DFT results

We ran r²SCAN on Ca substituting for Y in YScB4 (P6/mmm) (1 in 9) and found that its density of states within about 0.4 eV of the Fermi level is 0.281 states/eV per atom.

When Pb₃Sn₃Te₅Se (C2/m) is calculated with GGA-PBEsol, the energy of mixing from PbSnTe2 and PbSnSe2 in the P-3m1 structure is 6.399 meV/atom.

We ran r²SCAN on a B-for-Ge substitution (BGe) in ZnAl₂GeN₄ (I4̄2m) (sublattice concentration 1/5) and found that its lattice constant a is 4.431 Å, its lattice constant c is 8.619 Å, its mean distance from the doped site to its 4 nearest neighbours is 1.625 Å and its change in volume per atom is -2.564 %.

When MgIr₂Zn₆(112̄0) surface (R3̄m) (d_slab = 7.3 Å) is calculated with HSE (remark: doubtful: it includes the strain energy of another functional's geometry), the surface energy is 1.1 J/m2.

When K₂NaCdF₆(100) surface (I4/m) (d_slab = 12.0 Å) is calculated with HSE, the calculated band gap is 0.0 eV.

We ran r2SCAN+D3(BJ)-ATM on a neutral Y vacancy defect (VY) (6-fold site) in Y₃Zr₂N₄ (P3̄m1) (36-atom supercell, elemental reference states) and found that its formation energy is 4.4 eV.

We ran r²SCAN on RhAu₃Cu₄(100) surface (C2/m) (d_slab = 6.0 Å) (remark: doubtful) and found that its density of states within about 0.2 eV of the Fermi level is 0.430 states/eV per atom.

When MgCdZnTe₃ (Cm) is calculated with HISS+SOC, the calculated smallest direct gap is 2.274 eV.

We ran r2SCAN-L on Ag3Sb (P63/mmc) and found that its calculated band gap is 0.0 eV. In the lab, Ag3Sb (phase not stated) shows a band gap of 0 eV (metallic, no gap).

When CaCu₃Si₃GeO₁₂ (R3̄) is calculated with MACE-MPA-0 (machine-learned potential), the formation energy is -2.0 eV/atom.

We ran r2SCAN+rVV10 on FeCu₈(100) surface (I4/mmm) (d_slab = 7.6 Å) (remark: not the ground state; doubtful) and found that its spin polarisation near the Fermi level is -30.58 %.

We ran rev-vdW-DF2 on the (010) surface of BaAuSbSe3 (P21/m) (4.1 Å film) and found that its electron affinity is 4.6 eV.